First-principles data

[r2SCAN+rVV10] OH-covered a-InGaZnO4 with 6.9 OH nm⁻², reaction O-H* + HfCl4 → O-HfCl3* + HCl (first ligand exchange), cell cross-section 1.16 nm² parallel to the surface (remark: this method missed its lab check on barriers; a more strongly bound state lies off this path; one patch of a glass that a learned potential made): activation energy from the adsorbed state = 1.14 eV, effective energy barrier including the desorption step (largest climb from any state to any later state) = 1.33 eV